Computed values

- TiGeO$_4$ (I$\bar{4}$m2, no. 119): DFT (PBEsol) E$_f$ -2.41 eV atom⁻¹
- Na$_2$PbHgCl$_6$ (R3, no. 146), uniaxially strained by -0.75% along [1$\bar{1}$00]: r2SCAN meta-GGA (remark: without LO-TO splitting) highest-frequency Γ mode without LO–TO splitting 240 1/cm
- Ti4ZnC2P (P-6m2): MACE-MPA-0 (machine-learned potential) (remark: without LO-TO splitting) highest-frequency Γ mode without LO–TO splitting 512 1/cm
- Mo$_2$Ru$_3$RhSi$_2$ (I4mm, no. 107): PET-OMat-S (machine-learned potential) Debye temperature Θ$_D$ from the average sound velocity 502.9 K
- CrAlH6 (R-3): HSE06 hybrid DFT E$_f$ 0.03 eV atom⁻¹
- ordered Sn$_{0.4}$Si$_{0.1}$Ge$_{0.5}$ (Imm2, no. 44): r2SCAN+rVV10 density of states N(E) averaged over approximately E$_F$ ± 0.2 eV 0.051 states/eV per atom
- Hf$_3$Zr$_2$S$_6$Se$_4$ (P3m1, no. 156): HSE06+D3(BJ) E$_f$ -1.74 eV atom⁻¹
- Fr$_2$MnCdBrCl$_5$ (Cm, no. 8): DD-RSH-CAM theoretical band-gap energy 6.47 eV
- Ba$_2$Ag (I4/mcm, no. 140): vdW-DF3-opt1 density of states N(E) averaged over approximately E$_F$ ± 0.2 eV 1.262 states/eV per atom
- Tl4H4Te3Se (P1): rVV10 (remark: doubtful: it relaxed to a cell whose proportions differ from the given one's by over 8%) atomic volume 29.0 Å³ per atom
- Cs2SnBr4I2 (I4/mmm): PET-OMat-S+D3(BJ) (machine-learned potential) atomic volume 39.0 Å³ per atom
- Cu2GeS3 (P31m), on the lattice of Cu2GeSe3: SOGGA (remark: doubtful: a control may not isolate what it is meant to, or may not be quite as described) density of states N(E) averaged over approximately E$_F$ ± 0.4 eV 0.510 states/eV per atom
- InGa3AlAs2Sb3 (Cm), at 6 GPa: DFT (PBEsol) theoretical lowest direct bandgap 0.614 eV
- Pb2Cd2S3Te (Cm), -0.8% uniaxial strain along [010]: PET-MAD-S 1.6 (machine-learned potential) (remark: without LO-TO splitting) highest-frequency Γ mode without LO–TO splitting 240 1/cm
- Hf3Pb (Pm-3m): DFT (PBEsol) atomic volume 21.5 Å³ per atom
- Mo$_4$SnPN$_2$ (P$\bar{6}$m2, no. 187): HSE06 hybrid DFT bulk modulus B 212 GPa
- SnO$_2$ (Ima2, no. 46): HSE06 hybrid DFT theoretical lowest direct bandgap 4.185 eV; vs experiment: SnO2 (tetragonal, P42/mnm): band gap 3.6 eV
- Pb$_3$Sn$_2$S$_4$Se (R3m, no. 160), +0.8% equibiaxial strain in (0001): r2SCAN meta-GGA (remark: doubtful: the gap is so narrow that the bands may be crossed or inverted) theoretical lowest direct bandgap 0.225 eV
- LiNbO$_2$ (R3m, no. 160): DFT (PBEsol) relative permittivity ε$_r$ (electronic contribution, averaged over directions) 8.447, direction-averaged n(0) 2.906
- KGaSnSeS3 (P1): SevenNet-l3i5 (machine-learned potential) atomic volume 30.5 Å³ per atom
- L12 TaAl$_3$: vdW-DF3-opt1 theoretical band-gap energy 0.00 eV; vs experiment: TaAl3 (I4/mmm): band gap 0 eV (metallic, no gap)
- Ti$_2$ZrNi (P4/mmm, no. 123), same cell size and shape as Ti$_2$NbNi: mBEEF density of states N(E) averaged over approximately E$_F$ ± 0.2 eV 0.961 states/eV per atom, avg. Fermi velocity v$_F$ 3.075 10⁵ m/s
- YNi2Ga (R-3m): HSE06 hybrid DFT Debye temperature Θ$_D$ from the average sound velocity 329.4 K
- Zr$_3$ZnPtNiAl$_3$ (P$\bar{6}$, no. 174): r2SCAN+rVV10 (remark: doubtful: it includes the strain energy of another functional's geometry) E$_f$ -0.80 eV atom⁻¹
- BaSr$_2$CaTe$_4$ (P2/m, no. 10): r2SCAN meta-GGA directionally averaged hole effective mass (harmonic mean) 0.386 m_0
- hexagonal close-packed Ni: DFT (PBEsol) magnetic moment 0.65 μB/atom; vs experiment: Ni (fcc, Fm-3m): saturation moment per atom 0.61 μB
- Pd3CoAg2 (P4/mmm): r2SCAN meta-GGA magnetic moment 0.46 μB/atom
- Cd$_2$MgSTe$_2$ (Cm, no. 8): PET-OMAD-S (machine-learned potential) lowest zone-center optical phonon frequency (negative if imaginary) 37.19 1/cm, orientation-averaged phonon thermal conductivity at 300 K 4.016 W/m·K, mean κ$_{lat}$ of the monoisotopic crystal at T = 300 K 4.087 W/m·K
- CdZn$_4$S$_4$Se (Imm2, no. 44), same cell size and shape as MgZn$_4$S$_4$Se: DFT (PBEsol) theoretical lowest direct bandgap 1.555 eV
- HfMoN$_2$ (Pmma, no. 51): DFT (PBEsol) bulk modulus B 318 GPa
- HfZrSi2O8 (I-4), -1.2% biaxial strain in the (001) plane: optPBE-vdW atomic volume 9.9 Å³ per atom
- WRuNi$_2$ (Cmmm, no. 65): DFT (PBEsol) density of states N(E) averaged over approximately E$_F$ ± 0.4 eV 0.753 states/eV per atom